Calculated properties

Br2S7Te (space group Pnma) | r2SCAN+rVV10 | computed band gap: 2.29 eV
I2Y (space group R3m) | HSE | computed band gap: 0.93 eV
NaHSeO4 (space group P21/c) | HSE | computed band gap: 5.84 eV
Br6Cs2Ru (space group I4/mmm) | r2SCAN+rVV10 | computed band gap: 0.34 eV
Ba7Bi2O2Zn (space group I4/mmm) | HSE | computed band gap: 0.00 eV
AgF8Na2Sr (space group P-1) | HSE | computed band gap: 1.51 eV
CaO8PtV2 (space group P-3m1) | r²SCAN | computed band gap: 2.15 eV
Ag2Te3 (space group Fdd2) | r2SCAN+rVV10 | computed band gap: 0.00 eV
Au2BrH3Rb6 (space group C2/m) | HSE | computed band gap: 1.68 eV
CTe2V2 (space group R-3m) | r2SCAN+rVV10 | computed band gap: 0.00 eV
HgLaO8Tc2 (space group P-3m1) | HSE | computed band gap: 0.00 eV
MgPd4Sr2Zn3 (space group P-4m2) | r²SCAN | computed band gap: 0.00 eV
BaH6N2Se2 (space group P-1) | r2SCAN+rVV10 | computed band gap: 1.72 eV
Cs3AgMg2Cl8 (space group P-3m1) | r2SCAN+rVV10 | computed band gap: 4.21 eV
NiPt8Au2 (space group C2/m) | HSE | computed band gap: 0.00 eV
Br4SbTl (space group C2/c) | HSE | computed band gap: 2.93 eV
RbTlW2O8 (space group P-3m1) | HSE | computed band gap: 4.85 eV
AgAu4BaMg2 (space group R-3m) | r²SCAN | computed band gap: 0.00 eV
Hg4MgTe5 (space group I-4m2) | HSE | computed band gap: 0.49 eV
LiRb2Se4U (space group P2/m) | HSE | computed band gap: 1.80 eV
LiO2PbRb (space group C2/m) | r2SCAN+rVV10 | computed band gap: 2.64 eV
Ag2SnTe3 (space group Fdd2) | HSE | computed band gap: 0.30 eV [measured: Ag2SnTe3 (phase not stated): band gap 0.08 eV (electrical)]
CsAt2F (space group P4/mmm) | HSE | computed band gap: 1.51 eV
Au3Bi2Ga (space group Imm2) | HSE | computed band gap: 0.00 eV
InIrSe3 (space group C2/m) | HSE | computed band gap: 1.02 eV
As4Co4Hf3 (space group Pm) | HSE | computed band gap: 0.00 eV
HoNa4Sc3Se8 (space group R-3m) | HSE (remark: 4f levels left out) | computed band gap: 2.29 eV
Pd4Si3SnSr2 (space group P-4m2) | r²SCAN | computed band gap: 0.00 eV
Ba3In2P4 (space group C2/c) | HSE | computed band gap: 1.82 eV
Sb2V (space group C2/m) | r²SCAN | computed band gap: 0.00 eV
AcNa2S4Y (space group P2/m) | HSE | computed band gap: 3.35 eV
Mg9Si5 (space group R-3) | HSE | computed band gap: 0.42 eV